Calculated properties

* gas-phase dissociation GaH3(py)⁺ → GaH3 + pyridine⁺, py: pyridine: ωB97M-V//ωB97X-D3(BJ) (remark: not checked against measurements) D(0 K) 1.58 eV
* InGaZnO4 (amorphous, low density, 4.75 g/cm³), O atom (bonded to 1 In, 1 Ga and 1 Zn; 2.90 Å from the defect) at an O vacancy holding one H (charge +1; as H on metal; the missing O was bonded to 2 In and 1 Ga; nearest metals Ga at 1.7 Å, In at 2.1 Å, Zn at 3.3 Å, In at 3.4 Å and In at 3.6 Å): LAK on r2SCAN geometries (remark: such values missed their lab check; a learned potential made the glass; includes a lasting rearrangement of the glass) C_Q (e²qQ/h) of ¹⁷O 4.91 MHz
* the reaction Zn(C2H5)2Cl* → Zn(C2H5)2* + Cl* on Ru(0001): harmonic transition-state theory on r2SCAN+rVV10//rev-vdW-DF2 (remark: the same calculation in rev-vdW-DF2 missed its lab check on barriers; a reactant or product has no intact minimum; further bonds break past the saddle) base-10 logarithm of the forward reaction rate constant in s⁻¹ at 200 °C 11.1, base-10 logarithm of the forward reaction rate constant in s⁻¹ at 300 °C 11.4, base-10 logarithm of the forward reaction rate constant in s⁻¹ at 400 °C 11.6
* uncovered (0001) face of cobalt, surface Co atom (bonded to 9 Co, and to Cl of the adsorbate; 0.1 Å above the adsorbate-free surface's top heavy atom) beside intact adsorbed SiMe3Cl, surface coverage 1.19 nm⁻²: r2SCAN ΔSCF on r2SCAN+rVV10 geometries (remark: its lab check passed, but had no case like this; its calibration, in a metal, may not carry over; at best metastable, as a reacted form is lower; about the mean of a spin-split line) Co 2p3/2 binding energy (referenced to the Fermi level, calibrated to one measured line) 778.24 eV